DFT results

| Formula | Space group | System | Theory | Remark | D(E) averaged from about 0.2 eV below to about 0.2 eV above EF [states/eV per atom] |
|---|---|---|---|---|---|
| CdLa₃O | Pm3̄m | +2% [110] uniaxial strain, lateral dimensions fixed | PBEsol | doubtful | 0.680 |